clean (010)-oriented NiSi surface (Pnma convention, b shorter than a and c), surface Si atom (bonded to 4 Ni, and to C of the adsorbate; 0.1 Å above the adsorbate-free surface's top heavy atom) beside intact adsorbed CF2, at a coverage of 0.89/nm² / PBEsol ΔSCF on r²SCAN+rVV10 geometries (remark: its lab check passed, but had no case like this; the thin slab distorts; the surface is metastable, as it has a lower form; at best metastable, as a reacted form is lower; a bond of the surface opens) / EB(Si 2p3/2) (EF = 0, calibrated to one experimental line) 99.33 eV / binding energy offset of the silicon 2p3/2 photoemission peak from the substrate's own peak -0.43 eV
dried a-SiO2 slab with a free OH coverage of 1.4 nm⁻² and strained Si exposed at the surface, Si atom (in F3Si; bonded to 3 F, and to O of the surface) of reacted SiF4 (split into F3Si (on O) and F (on Si)), at a coverage of 0.69/nm² / PBEsol ΔSCF on r²SCAN+rVV10 geometries (remark: its lab check passed, but had no case like this; one small patch, and a learned potential made the glass; the surface is metastable, as it has a lower form; other products may be lower) / binding energy Eb of the silicon 2p3/2 level with respect to the vacuum level of the surface without adsorbates (calibrated to one measured line) 110.22 eV / binding energy offset of the silicon 2p3/2 photoemission peak from the substrate's own peak 1.65 eV
silicon (100) surface in the 2×1 reconstruction with one fluorine atom bonded to each dimer atom, surface Si atom (bonded to F and 2 Si, and to O of the adsorbate; 1.4 Å below the adsorbate-free surface's top heavy atom; Si-F 1.61 Å, Si-Si 2.36 Å, Si-adsorbate O 1.61 Å) beside reacted H2O2 (split into 2 × OH (on Si)), at a coverage of 0.85/nm² / HSE06 ΔSCF on r²SCAN+rVV10 geometries (remark: other products may be lower) / binding energy Eb of the silicon 2p3/2 level with respect to the vacuum level of the surface without adsorbates (calibrated to one measured line) 107.47 eV / binding energy offset of the silicon 2p3/2 photoemission peak from the substrate's own peak 1.74 eV
NH2/NH-terminated a-Si3N4 (4.3 NH2 nm⁻², 4.3 NH nm⁻²), surface Si atom (bonded to 4 N, and to O of the adsorbate; 1.7 Å below the adsorbate-free surface's top heavy atom) beside intact adsorbed O3, at a coverage of 0.86/nm² / PBEsol ΔSCF on r²SCAN+rVV10 geometries (remark: its lab check passed, but had no case like this; one small patch, and a learned potential made the glass; the surface is metastable, as it has a lower form; at best metastable, as a reacted form is lower) / binding energy Eb of the silicon 2p3/2 level with respect to the vacuum level of the surface without adsorbates (calibrated to one measured line) 105.46 eV / binding energy offset of the silicon 2p3/2 photoemission peak from the substrate's own peak 0.35 eV
adsorbate-free Ru(0001), Si atom (in C4H12N2Si; bonded to 2 N, and to 2 Ru of the surface) of reacted SiH2(NMe2)2 (split into C4H13N2Si (on Ru) and H (on Ru)), at a coverage of 0.99/nm² / RPBE ΔSCF on r²SCAN+rVV10 geometries (remark: its lab check passed, but had no case like this; other products may be lower) / EB(Si 2p3/2) (EF = 0, calibrated to one experimental line) 100.11 eV
clean CoSi2(111) with the surface stacking sequence Si/Co/Si, surface Si atom (bonded to 3 Co and 2 Si, and to Cl and Zr of the adsorbate; 0.1 Å below the adsorbate-free surface's top heavy atom; one of 2 alike) beside reacted ZrCl4 (split into Cl3Zr (on Co and Si) and Cl (on Co and Si)), at a coverage of 0.91/nm² / RPBE ΔSCF on r²SCAN+rVV10 geometries (remark: its lab check passed, but had no case like this; other products may be lower) / EB(Si 2p3/2) (EF = 0, calibrated to one experimental line) 99.58 eV / binding energy offset of the silicon 2p3/2 photoemission peak from the substrate's own peak 0.08 eV